compound	space group	case	theory	remark	result
Y3Ge2Si2	C2/m	-	r2SCAN	-	volume per atom 21.2 Å^3/atom
BaSc$_4$Al$_5$	P4/mmm, no. 123	-	HSE03	-	computed energy band gap 0.00 eV
SnSi$_2$Ge$_3$C$_2$	Pmm2, no. 25	-	PBEsol	-	N(E) within ~0.4 eV of E$_F$ 0.295 states/eV per atom
Sc$_2$Ta$_3$C$_4$	C2/m, no. 12	V$_\text{Ta}^{0}$ defect (5-fold site), 27-atom host supercell, chemical potentials taken from the elemental phases	r2SCAN+SOC	-	E$_{form}$ 5.47 eV
PtPd$_4$	I4/m, no. 87	(110) surface plane, slab thickness = 13.0 Å	HSE06	-	N(E) within ~0.2 eV of E$_F$ 1.175 states/eV per atom
RbMn$_3$Cr$_2$S$_8$	C2/m, no. 12	-	PBEsol	-	theoretical density 4.323 g/cc; average distance from each atom to its closest neighbor 2.368 Å; a 17.44 Å; b lattice parameter 3.355 Å; c-axis length 8.298 Å; conventional unit cell angle β 104.9 deg
Si$_5$C$_3$	P3m1, no. 156	Li$_\text{i}^{0}$ defect, Si-rich limit, 32-atom supercell	r2SCAN	-	E$_{form}$ 0.64 eV
LiWF$_6$	Fm$\bar{3}$m, no. 225	Ca$_\text{Li}$ defect, site fraction 1/4	PBEsol	doubtful: the average over energy may be far from the value at the Fermi level itself, and can even change the other way	N(E) within ~0.4 eV of E$_F$ 0.999 states/eV per atom
Ga$_4$Al$_4$N$_7$P	Pm, no. 6	Pb$_\text{Al}$ defect (site 1 of 4), site fraction 1/8	PBEsol	-	substitutional energy 5.12 eV
Sc3VRu4	P4/mmm	(110) surface, 6.6 Å film	HSE06	-	electron work function 4.25 eV
Pd$_5$AuInSb	Amm2, no. 38	-	HSE06	-	enthalpy of formation -0.53 eV per atom
YLuO$_3$	R$\bar{3}$, no. 148	(10$\bar{1}$1) surface plane, slab thickness = 9.3 Å	GAM	-	CBM depth below vacuum 2.02 eV